Pb2HfTiO6 [P4/mmm] by PBE0 -> calculated minimum direct band gap 4.095 eV
RuSnBa2O6 [Fm-3m, No. 225] by LDA (VWN) -> magnetization M 0.21 Bohr magnetons per atom
SbSe3 [P4/mmm, No. 123], strained +1.8% in shear between [001] and [100] by r2SCAN meta-GGA (remark: doubtful) -> Fermi-surface average of v_F 10.80 10⁵ m/s
ordered Sn0.25Si0.25Ge0.5 [P3m1, No. 156], uniaxial strain ε = -3% along [11-20] by DFT-LDA -> average lateral strain 0.671 %
IrMgSr2O6 [Fm-3m, No. 225], biaxial ε_∥ = -2.4%, (001) plane by DFT (PBE) (remark: not the ground state) -> volume 12.2 Å3/atom
BiNi2La5Dy2 [P4/mbm, No. 127] by DFT (PBE) -> lattice parameter a 12.31 Å, cell length c 3.983 Å
TiSSe, sheet, in the unit cell of SnSSe by HSE06 hybrid DFT -> calculated minimum direct band gap 1.134 eV
Co6MoTa [P4/mmm, No. 123] by PET-OMat-S (machine-learned potential) -> volume 11.8 Å3/atom
TaSe2 [P63/mmc, No. 194] by r2SCAN+D3(BJ) -> density of electronic states g(E) within roughly 0.2 eV on either side of the Fermi level 0.764 states/eV per atom
Au5In3O4 [Cm, No. 8] by rev-vdW-DF2 -> density 9.927 g cm⁻³, mean nearest-neighbor separation 2.093 Å, lattice parameter a 6.610 Å, b-axis length 6.893 Å, cell length c 10.26 Å, ∠(a, c) of the conventional cell 94.21 °
TaMo6 [Fmmm] by PET-MAD-S 1.6 (machine-learned potential) -> bulk modulus B 174 GPa
Ti2MgBaO6 [Pmm2, No. 25] by MACE-MPA-0+D3(BJ) (machine-learned potential) (remark: without LO-TO splitting) -> highest optical phonon frequency at Γ 742 1/cm
InGaTe2, sheet by DFT (PBE) -> ionization potential (IP) 5.36 eV
ordered In0.5Ga0.5P0.75As0.25 [R3m, No. 160] by HSE06 hybrid DFT -> calculated minimum direct band gap 1.064 eV
ordered MgS0.6Se0.4 [R3m, No. 160] by DFT (PBEsol) -> m_h* (harmonic average over directions) 0.733 m₀
ScKSTe [R3m, No. 160] by GW (G0W0 from PBEsol) -> calculated minimum direct band gap 2.683 eV